Within hybrid DFT (HSE06), the orthorhombic YAl (001) surface (space group Cmcm) (11.0-Å-thick slab) is found to have a calculated band gap of 0.00 eV.